Calculated properties

1T-silicon ditelluride, Pb_{Si}, 1 of 9 replaced; HSE06+D3(BJ) (remark: doubtful: it includes the strain energy of another functional's geometry); energy of substitution: 0.5 eV